Simulation summary

With HSE06-D3//r²SCAN+rVV10, we obtain for MoO2Cl2 on GaAs(110) where each outermost Ga holds one OH and each outermost As holds one H (coverage 0.74 per nm², reacted: split into MoO3Cl (with O from the surface, unbound) and Cl (on Ga), 1 Mo-Cl bond opened) (remark: not checked against measurements; the surface is metastable, as it has a lower form; other products may be lower) a reactive chemisorption energy, gas-phase reference (negative = exothermic) of -1.91 eV.